DFT results

Compound  Space group  Case  Functional  Remark  Isotropic hyperfine coupling constant of ¹⁷⁷Hf [MHz]  ¹⁷⁷Hf dipolar HFC A<sub>dip</sub> (A∥ = A<sub>iso</sub> + 2A_dip) [MHz]
HfO<sub>2</sub>  Pca2<sub>1</sub>  fluorine incorporated on the oxygen sublattice complexed with scandium incorporated on the hafnium sublattice, charge -1, spin 1/2, on the O site with 3 Hf at a mean 2.10 Å, about C1 symmetry, nucleus: Hf with 7 O at 2.06 to 2.25 Å, 3.44 Å from the atom with the most spin  r2SCAN on HSE06 geometries  hardly checked against measurements for such a metal; this charge is never the stable one; the electron may be partly the host's own; the orbital term is left out, and may be large; the isotropic part lacks core polarization  -14.0  1.58